{"formula": "bare cubic TaN(100), distorted", "case": "surface Ta atom (bonded to 5 N and H, and to C of the adsorbate; 0.7 Å below the adsorbate-free surface's top heavy atom; one of 2 alike) beside intact adsorbed InMe3, coverage 0.65 per nm²", "xc": "PBEsol ΔSCF on r2SCAN+rVV10 geometries", "remark": "its lab check passed, but had no case like this; the thin slab distorts; the surface is metastable, as it has a lower form; the slab is probably too thin, so it may be 0.4 eV off; at best metastable, as a reacted form is lower", "Ta 4f7/2 chemical shift referenced to the substrate's own Ta 4f7/2 line [eV]": -0.08}